Computed values

We ran rev-vdW-DF2 on the reaction Al(iPr-amd)(CH3)2* → Al(CH3)2* + iPr-amd* on Al/Cu-terminated θ-CuAl2(101) (iPr-amd: N,N'-diisopropylacetamidinate) and found that its Al-N bond length in the transition state (breaking bond) is 2.87 Å, its magnitude of the TS imaginary frequency with the slab atoms held fixed is 80 1/cm, its transition-state net Bader charge of the adsorbate is -0.48 e and its change in forward activation energy on including zero-point energy is -0.01 eV.

When Al–N(CH$_3$)$_2$ bond scission in adsorbed Al(N(CH$_3$)$_2$)2(EtCp) giving Al(N(CH$_3$)$_2$)(EtCp)* + N(CH$_3$)$_2$* on NiAl(100) with Al termination is calculated with rev-vdW-DF2, the Al-N bond length in the transition state (breaking bond) is 2.99 Å, the magnitude of the TS imaginary frequency with the slab atoms held fixed is 173 1/cm, the transition-state net Bader charge of the adsorbate is -3.04 e and the change in forward activation energy on including zero-point energy is -0.06 eV.

When the reaction Al(Me-amd)I* → AlI* + Me-amd* on Al/Cu-terminated η2-CuAl(001) (axes b < c < a) (Me-amd: N,N'-dimethylacetamidinate) is calculated with rev-vdW-DF2 (remark: the saddle has no imaginary mode on a rigid slab), the Al-N bond length in the transition state (breaking bond) is 3.18 Å, the transition-state net Bader charge of the adsorbate is -0.75 e and the change in forward activation energy on including zero-point energy is 0.01 eV.